Computed values

| crystal | system | functional | remark | onset energy of the oxygen K-edge NEXAFS spectrum at the 0.25 Mb level [eV] | normalized first moment of the O K-edge XAS spectrum over 528–548 eV [eV] | photon energy of the 1st of 3 absorption maxima at the oxygen K edge [eV] | photon energy of O K-edge absorption peak 2 of 3 [eV] | energy of the 3rd of 3 absorption maxima at the oxygen K edge [eV] |
|---|---|---|---|---|---|---|---|---|
| low-density a-InGaZnO4 (ρ = 4.75 g/cm³) | O atom (neighbours Zn at 1.85 Å (which has 3 O), Ga at 1.90 Å (4 O), In at 2.12 Å (3 O); 2.68 Å from the defect) at an O vacancy (charge 0; the missing O was bonded to 2 In and 1 Zn; nearest metals In at 2.1 Å, In at 2.2 Å, Zn at 2.5 Å, Zn at 2.8 Å and Zn at 3.6 Å), 1 eV broadening, energy scale calibrated to ZnO's measured peak | LAK with a full core hole on r2SCAN geometries | such values missed their lab check; a learned potential made the glass | 531.36 | 538.45 | 534.6 | 537.9 | 547.2 |